Crystal & Space group & Theory & Remark & ΔHf [eV atom⁻¹] \\
\hline
Fe4CoNiSn6 & Immm & r²SCAN & doubtful & 0.1 \\
ZnIn2Se4 & P-42m, #111 & GGA-PBEsol & - & -0.6 \\